DFT results

According to DFT-r2SCAN, hexagonal La2Au3Ga6 (space group P-62m, no. 189) has an energy of formation of -0.65 eV per atom. At the DFT-HSE06 level, rhombohedral Mn3VBr8 (space group R-3m, no. 166) shows a sizes of the largest moments within atomic spheres (Mn) of 4.55 μB and a sizes of the largest moments within atomic spheres (V) of 2.59 μB. According to DFT-r2SCAN, orthorhombic Ca4CuAl3 (space group Pmm2, no. 25) has an interband ε2 (3 eV) of 4.3 and an interband ε2 (5 eV) of 4.8. According to r²SCAN+U, tetragonal ErCrO4 (space group I4_122, no. 98) has a mean electron mass of 4.10 electron masses. According to r²SCAN+U, triclinic MnNbF6 (space group P-1, no. 2) has a Neel temperature of 29 K, a mean field temperature of 45 K, a Curie Weiss temperature of -19 K, a magnon bandwidth of 23 meV, a fastest magnon speed of 1.4 km/s and a slowest magnon speed of 0.61 km/s. According to DFT-r2SCAN, tetragonal KNaNbOF5 (space group P4/nmm, no. 129) has an electron density of states mass of 16 m_e, an effective density of conduction states at 300 K of 1.6e+21 per cm³, a distance to the next conduction band of 0.00 eV, a hole mass of 13 m_e, a hole density of states mass of 29 m_e and an effective density of valence states at 300 K of 3.9e+21 per cm³. According to DFT-r2SCAN, tetragonal Ca2Pd3PtAs4 (space group P-4m2, no. 115) has an interband ε2 (0.5 eV) of 65, an interband ε2 (0.75 eV) of 55, an interband ε2 (1 eV) of 34, an interband ε2 (1.25 eV) of 30, an interband ε2 (1.5 eV) of 22 and an interband ε2 (2 eV) of 9.0. According to r²SCAN+U, orthorhombic CuMg14MnO16 (space group Pmmm, no. 47) has an electrons per atom (filled shells, Cu 3d) of 9.5, a band centre from the Fermi level (filled shells, Cu 3d) of -2.28 eV, an electrons per atom (filled shells, Mn 3d) of 5.1, a band centre from the Fermi level (filled shells, Mn 3d) of -3.93 eV, an electrons per atom (filled shells, O 2p) of 5.5 and a band centre from the Fermi level (filled shells, O 2p) of -4.53 eV. At the DFT-r2SCAN level, tetragonal Sc2Pt2Sn (space group P4/mbm, no. 127) shows a plasma frequency of 4.69 eV, a rms Fermi velocity of 5.41 ×10⁵ m/s, a resistivity times mean free path of 13.9 ×10⁻¹⁶ Ω m², a lowest plasma frequency of 3.57 eV, a highest plasma frequency of 6.37 eV and a resistivity times mean free path along best axis of 9.06 ×10⁻¹⁶ Ω m². At the DFT-r2SCAN level, CeReB4 (space group Pbam) shows an elastic constant (C44) of 198 GPa, an elastic constant (C55) of 211 GPa and an elastic constant (C66) of 224 GPa. According to DFT-r2SCAN, monoclinic CaGaAl (space group C2/m, no. 12) has a mean Bader basin volume (Ca) of 14.7 Å³, a mean Bader basin volume (Ga) of 29.9 Å³ and a mean Bader basin volume (Al) of 20.3 Å³. According to r²SCAN+rVV10, CuSbS3 (space group R-3) has a band centre from the valence band top (filled shells, S 3p) of -3.03 eV. At the r²SCAN shifted to the HSE06 gap level, monoclinic Na2Si3P3 (space group C2/m, no. 12) shows a refractive index at long wavelengths of 2.80, an electronic permittivity of 7.85, a refractive index at 589 nm of 3.15, a birefringence at long wavelengths of 0.293, a birefringence at 589 nm of 0.369 and an onset of direct absorption at 1 per μm of 2.23 eV. According to DFT-r2SCAN, monoclinic VNiIr (space group Cm, no. 8) (remark: metallic, and in good metals electrons carry most of the heat) has a bulk over shear modulus of 2.37, a longitudinal sound speed of 5.67 km/s, a transverse sound speed of 2.95 km/s, a mean sound speed of 3.30 km/s, a Debye temperature of 422 K and a minimum lattice thermal conductivity of 1.2 W/(m K). According to DFT-r2SCAN, tetragonal Zr3FeRh2 (space group P4/mmm, no. 123) has an absorption of a small sphere in water (400 to 700 nm) of 15 μm²/μm³ and an absorption of a small sphere in water (700 to 1350 nm) of 5.7 μm²/μm³. According to DFT-r2SCAN, rhombohedral Mg2ZrCu9 (space group R-3m, no. 166) has a permittivity at 633 nm (ε1) of -14 and a permittivity at 633 nm (ε2) of 14. At the r²SCAN+rVV10 level, Bi3Te (space group Pmm2) shows a mean Bader charge (Bi) of 0.16 e and a mean Bader charge (Te) of -0.47 e. At the DFT-r2SCAN level, the Mössbauer signal from 193Ir nuclei in orthorhombic CoIr5Ga6 (space group Cmmm, no. 65) shows a mean isomer shift against Ir metal of -1.03 mm/s. According to r²SCAN shifted to the HSE06 gap+SOC, rhombohedral RbAuBr2 (space group R-3m, no. 166) has an onset of direct absorption at 1 per μm of 4.89 eV, a calculated onset above band gap of 0.73 eV, an onset of direct absorption at 10 per μm of 6.02 eV, a direct absorption at 589 nm of 0.00 per μm and an efficiency of an ideal solar cell 0.5 μm thick by direct absorption of 0.0 %. At the r²SCAN+rVV10 level, trigonal V2CTe2 (space group P-3m1, no. 164) shows an electrons per atom (filled shells, V 3d) of 3.9, a band centre from the Fermi level (filled shells, V 3d) of -2.53 eV, an electrons per atom (filled shells, C 2p) of 3.4, a band centre from the Fermi level (filled shells, C 2p) of -4.12 eV, an electrons per atom (filled shells, Te 5s) of 1.8 and a band centre from the Fermi level (filled shells, Te 5s) of -11.64 eV. According to DFT-r2SCAN, rhombohedral PbHg2TeO6 (space group R-3, no. 148) has a mean Bader charge (Pb) of 1.51 e, a mean Bader charge (Hg) of 1.06 e, a mean Bader charge (Te) of 3.38 e and a mean Bader charge (O) of -1.17 e. At the DFT-r2SCAN level, orthorhombic SrBiO2I (space group Cmcm, no. 63) shows an electrons per atom (filled shells, I 5p) of 5.6 and a band centre from the valence band top (filled shells, I 5p) of -1.35 eV. At the DFT-r2SCAN level, orthorhombic CsAgAlF6 (space group Pnma, no. 62) shows an electron mass (along a) of 1.4 m_e, an electron mass (along c) of 40 m_e and an electron mass (along b) of 43 m_e. According to DFT-r2SCAN, Pm2O3 (space group Ia-3) has a shear modulus of 55.0 GPa, a Young's modulus of 146 GPa, a Poisson ratio of 0.32, a density of 6.68 g/cm³, a hydrostatic bulk modulus of 137 GPa and a universal anisotropy index of 0.15. In experiments on it, the density is 6.765 g/cm³ (cubic). According to r²SCAN+U, triclinic Mn3Cr2Sn(PO4)6 (space group P1, no. 1) has an elastic constant (C11) of 225 GPa, an elastic constant (C12) of 97.5 GPa, an elastic constant (C13) of 103 GPa, an elastic constant (C22) of 209 GPa, an elastic constant (C23) of 119 GPa and an elastic constant (C33) of 228 GPa. According to DFT-r2SCAN, tetragonal CrMn2GaC (space group P4/mmm, no. 123) has a shear modulus of 96.5 GPa, a Young's modulus of 237 GPa, a Poisson ratio of 0.23, a density of 6.66 g/cm³, a hydrostatic bulk modulus of 146 GPa and a universal anisotropy index of 0.38. At the r²SCAN+SOC level, triclinic Ca4HfN4 (space group P-1, no. 2) shows a valence spin splitting of 0.00 meV, a valence spin splitting coefficient α of 0.00 eV Å, a conduction spin splitting of 0.00 meV and a conduction spin splitting coefficient α of 0.00 eV Å. According to DFT-r2SCAN, hexagonal Li3Zn2Sn4 (space group P6_3/mmc, no. 194) has a states at the Fermi level per eV per atom of its element (Zn 3d) of 0.010, a states at the Fermi level per eV per atom of its element (Sn 5s) of 0.018 and a states at the Fermi level per eV per atom of its element (Sn 5p) of 0.36. At the r²SCAN+U+rVV10 level, trigonal InV2Cl6 (space group P-31m, no. 162) shows a colour CIELAB (L*) of 38, a colour CIELAB (a*) of -1, a colour CIELAB (b*) of -9 and a colour CIELAB (C*) of 9. At the DFT-r2SCAN level, orthorhombic LiSCN (space group Pnma, no. 62) shows an elastic constant (C11) of 31.2 GPa, an elastic constant (C12) of 15.9 GPa, an elastic constant (C13) of 16.7 GPa, an elastic constant (C22) of 43.0 GPa, an elastic constant (C23) of 9.5 GPa and an elastic constant (C33) of 47.4 GPa. At the DFT-r2SCAN level, tetragonal Mg4Ni3In8 (space group P-4m2, no. 115) shows a mean Bader charge (Mg) of 1.53 e, a mean Bader charge (Ni) of -1.05 e and a mean Bader charge (In) of -0.37 e. At the DFT-r2SCAN level, tetragonal Sr2RhPt3Sb4 (space group P-4m2, no. 115) shows a states at the Fermi level per eV per atom of its element (Sr 4d) of 0.41, a states at the Fermi level per eV per atom of its element (Rh 4d) of 1.04, a states at the Fermi level per eV per atom of its element (Pt 5d) of 0.38, a states at the Fermi level per eV per atom of its element (Sb 5s) of 0.084 and a states at the Fermi level per eV per atom of its element (Sb 5p) of 0.47.